compound, system, theory, remark, result
"Ir(111), with a quarter layer of O in fcc hollows (2×2)", "band of the bend of CH bonded to two C and Ru (the 6th highest in wavenumber of 6 such; 3 modes per cell) at the reacting site after the step Ru(EtCp)2 → C14H17Ru* + H* (Ru(EtCp)2 dissociates at a C-H bond of an ethyl's CH3), 1.0 nm² cell", rev-vdW-DF2, not checked against measurements; the product may have lower forms, I_IR per cell (E ⊥ surface) 1.5 km/mol
monoclinic ZrO2, "chlorine-carbon pair (ClO–CO), in its lowest form at each charge", DFT-r2SCAN, not checked against measurements, "relaxation volume in charge state +3 with the Fermi level at the valence band maximum 8.0 Å^3; defect relaxation volume in charge state +3 at E_F = E_CBM 8.3 Å^3; change in formation energy per unit tensile biaxial strain in the (001) plane for charge state +3 with the Fermi level at the valence band maximum -34 meV/%; strain coefficient of the formation energy for uniaxial stress along [100], tension positive, charge state q = +3, E_F = VBM 32 meV/%"
the aqueous equilibrium [TiO(H2O)5]²⁺ + C2H4O3 ⇌ [Ti(C2H3O3)(OH)(H2O)4]²⁺ + H2O, "ligand, in any protonation state: glycolate", PBE0-D3(BJ)/SMD//B3LYP-D4 with 12 explicit outer waters, "not checked against measurements, and ωB97M-V/SMD's mean absolute error on binding constants is 2.5 log units", log K value for the reaction at 25 °C 2.0
Ge(111):H (1 H per topmost Ge), "ordered monolayer of the alkyne C12H5F17 (Ge-H* + R-C≡CH → Ge-CH=CHR*, R = 1H,1H,2H,2H-perfluorodecyl), 2.41 molecules per nm², 1 per cell", rev-vdW-DF2, this kind of calculation missed its lab check, "monolayer height, measured from the uncoated surface's highest atom to the molecules' highest atom with H omitted 11.8 Å"